DFT results

| compound | space group | case | theory | remark | result |
|---|---|---|---|---|---|
| Nb2Co2GaSb | I-42d | - | HSE06 | - | volume 16.0 Å³ per atom |
| (10-11) Rh3Mg2Ge2 surface | R-3m | 10.9 Å film | HSE06 | doubtful: it includes the strain energy of another functional's geometry | surface energy 1.68 J/m² |